Computed values

[r2SCAN+rVV10] nonpolar o-phase (Pbcn) Hf0.5Zr0.5O2 (011) film with 8 layers of metal ions and vacuum on both sides, clean slab, Hf and Zr on alternating planes, indexed to a 4.9 × 5.7 × 5.2 Å bulk cell (remark: not checked against measurements): mean QTAIM charge of the cations in cation plane 7 from the surface with the higher vacuum level = 2.65 e, mean QTAIM charge of the cations in cation plane 8 from the surface with the higher vacuum level = 2.57 e
[r2SCAN+rVV10] freestanding ZrO2 membrane with (011) faces and 8 cation layers, derived from the polar oIII polymorph (Pca2_1), polar axis: c, surface substitution: O by NH, 3 per face, cell area: 38 Å² (remark: not checked against measurements; it may have no barrier to the lower form; only metastable): mean cation q_Bader (cation layer 7 from the +P face) = 2.61 e, mean cation q_Bader (cation layer 8 from the +P face) = 2.53 e
[r2SCAN+rVV10] a free-standing (100) film of 8 cation layers cut from tetragonal (P42/nmc) HfO2, indexed on a 3.6 × 3.6 × 5.2 Å cell, with 1 × (O replaced by 2 F) on each face per 37 Å² cell (remark: not checked against measurements; it may have no barrier to the lower form; only metastable): mean QTAIM charge of the cations in cation plane 7 from the surface with the higher vacuum level = 2.68 e, mean QTAIM charge of the cations in cation plane 8 from the surface with the higher vacuum level = 2.65 e